Calculated properties

## Ca2TeO in P4/mmm
LAK results
remark: doubtful: it includes the strain energy of another functional's geometry
enthalpy of mixing ΔH_mix from the Fm3̄m end members CaO and CaTe: 744.8 meV per atom